Computed values

Task: estimate the rVV10+U result for perovskite strontium ferrate(IV).
Answer: lowest zone-center optical phonon frequency (negative if imaginary) 152.1 cm-1

Q: What does PET-MAD-S 1.6 (machine-learned potential) give for In<sub>2</sub>GaAsSb<sub>2</sub> [P-4m2] (P = 4 GPa)?
A: The lowest zone-center optical phonon frequency (negative if imaginary) is 31.07 cm-1.

Task: estimate the DFT (PBEsol) result for scandium tantalate [I-4m2].
Answer: lowest zone-center optical phonon frequency (negative if imaginary) 104.8 cm-1, mean electronic dielectric constant ε<sub>∞</sub> 4.757, directionally averaged lattice thermal conductivity κ<sub>L</sub> at 300 K 11.84 W/m-K, in-plane (⊥ c) lattice thermal conductivity at 300 K 15.55 W/m-K, lattice contribution to the c-axis thermal conductivity at 300 K 4.424 W/m-K and κ<sub>l</sub>,avg (300 K, no isotope scattering) 11.84 W/m-K

Q: What does DFT (r2SCAN) give for silicon carbide [I2<sub>1</sub>2<sub>1</sub>2<sub>1</sub>]?
A: The lowest zone-center optical phonon frequency (negative if imaginary) is 253.2 cm-1.

Q: What does r²SCAN+rVV10 give for rhombohedral graphite (carbon) [R-3m] (P = 4.5 GPa)?
A: The lowest zone-center optical phonon frequency (negative if imaginary) is 870.7 cm-1.

Task: estimate the vdW-DF result for defect zinc-blende Si<sub>3</sub>P<sub>4</sub>.
Answer: lowest zone-center optical phonon frequency (negative if imaginary) 159.3 cm-1

Task: estimate the SevenNet-l3i5 (machine-learned potential) result for Ir2CoAl3 [P-3m1].
Answer: lowest zone-center optical phonon frequency (negative if imaginary) 115.9 cm-1

Task: estimate the DFT (PBEsol) result for Ba<sub>5</sub>V<sub>4</sub>O<sub>15</sub> [P-3m1].
Answer: lowest zone-center optical phonon frequency (negative if imaginary) -305.2 cm-1, mean electronic dielectric constant ε<sub>∞</sub> 6.352 and isotropically averaged refractive index n(λ → ∞) 2.520